Simulation summary

second transition state of water attack on the GaAs model cluster GaCl2(H2O)-AsH2 in aqueous solution (Ga–As cleavage pathway), 3 further explicit waters, in pure water, hydrolysis; at this point: Ga-As breaks by B3LYP-D4/C-PCM => Ga-As distance (bond to the leaving group) 3.121 Å, magnitude of the imaginary frequency 52 cm-1